Calculated properties

interstitial N near the interface of amorphous HfO2 on amorphous In3GaZn2O8, 0.6 Å into the amorphous In3GaZn2O8 from interface 2, bonded to 2 O at charge +3, bonded to 2 Hf + 1 In + 1 O at charge -1
functional: DFT-HSE06
remark: one site in one model; the glass itself may hold the carrier; includes a wider rearrangement of the stack; not converged with the cell's size; this method missed its lab check
vertical CTL (+1 → +2) referenced to the VBM of a-In3GaZn2O8: 0.64 eV
E_rel (q: +1 → +2, after the vertical transition): 1.29 eV
mass-weighted structural difference between the equilibrium geometries in charge states +2 and +1: 5.0 amu^½ Å